DFT results

When FeRh3Bi12 (R-3) is calculated with r2SCAN+rVV10, the volume is 28 Å³/atom.
We ran r2SCAN+rVV10 on Cr1 S1 Se3 Ti1 Zn1 (Imm2) and found that its net moment is 0.0 μB/atom.
We ran r2SCAN+U+rVV10 on Al1 Bi2 O5 (Pmc2<sub>1</sub>) (no spin) and found that its volume is 13 Å³/atom.
When Cu2 Li2 O3 (Immm) is calculated with DFT (r2SCAN), the density is 4.16 g/cm³ and the cohesive energy is 4.06 eV/atom.
When Si1 Y4 Zr1 (Cmcm) is calculated with DFT (r2SCAN) (remark: the magnetic order is undecided), the net moment is 0.2 μB/atom.
We ran DFT (r2SCAN) on the (061) facet of Co1 Pd1 (Cmcm) and found that its surface energy is 1.8 J/m2.
When Pt2Se (R-3m) is calculated with r2SCAN+rVV10, the density is 13.62 g/cm³, the energy above competing phases is 276 meV/atom, the cohesive energy is 4.98 eV/atom and the states at Fermi level is 0.50 per eV per atom.
When Mn3 O6 W1 (R-3) is calculated with r2SCAN+U, the energy of formation is -2.1 eV/atom.
We ran r2SCAN+rVV10 on Cr1 S4 Zn2 (P2<sub>1</sub>/m) and found that its energy of formation is -0.9 eV/atom.
When B2 Co2 Re1 W1 (Pmn2<sub>1</sub>) is calculated with DFT (r2SCAN), the volume is 10 Å³/atom.
We ran DFT (r2SCAN) on O5 Pd2 Si1 Zn1 (P4/nmm) and found that its energy of formation is -1.4 eV/atom.
We ran DFT (r2SCAN) on N8 Nb4 Zr3 (Cm) and found that its density is 7.12 g/cm³, its energy above competing phases is 54 meV/atom, its cohesive energy is 6.91 eV/atom and its states at Fermi level is 0.04 per eV per atom.